Calculated properties

DFT (PBEsol) gives NaLiBr2 [P4/mmm] (on the lattice of NaLiCl2) an average distance from each atom to its closest neighbor of 2.688 Å and an average of the 6 shortest interatomic distances from the Br site of 2.689 Å.